Simulation summary

At the PBEsol on HSE06 geometries level, a pair made of a Ga monovacancy and Sc substituting for Ga in wurtzite GaN (charge 0, spin 3/2, about Cs symmetry, nucleus: N with 3 Ga at 1.92 to 1.94 Å, with the most spin, mean of 2 alike) shows an isotropic part of the nitrogen-14 hyperfine tensor of 8.32 MHz, a ¹⁴N dipolar HFCC A_dip (A∥ = A_iso + 2A_dip) of 9.91 MHz, an e²Qq/h (¹⁴N) of 2.59 MHz and a site spin magnetisation (Voronoi-cell integration) of 0.666 electrons.
According to r²SCAN on HSE06 geometries, a pair made of Y substituting for Al and Ti substituting for Al in wurtzite AlN (space group P6_3mc) (charge -1, spin 1, about Cs symmetry, nucleus: N with 2 Al at 1.81 Å, 1 Y at 2.12 Å and 1 Ti at 2.18 Å, 2.18 Å from the atom with the most spin) (remark: in a test radical the isotropic part was over 25% off the all-electron value) has an isotropic part of the nitrogen-14 hyperfine tensor of -1.36 MHz and a ¹⁴N dipolar HFCC A_dip (A∥ = A_iso + 2A_dip) of -0.49 MHz.